Calculated properties

| compound | space group | functional | atomic volume [Å3/atom] |
|---|---|---|---|
| orthorhombic Cd3S2Se | Fdd2, orthorhombic | SevenNet-l3i5 (machine-learned potential) | 27.4 |
| trigonal Pd2Ga2Al | P-3m1, trigonal | GGA-PBEsol | 15.9 |